Simulation summary

LAK run on Ag2TaSbO6 in R-3 (remark: doubtful) finished: mean electron mass = 0.47 electron masses